Simulation summary

Cu2NiAsS4 [I-42m], (100) surface, 5.2 Å film; PBEsol; surface energy γ 0.58 J m⁻²
Cs5H4Br (110) surface [C2/m, No. 12], 13.0 Å thin film; PET-OMat-S (machine-learned potential); surface energy γ 0.17 J m⁻²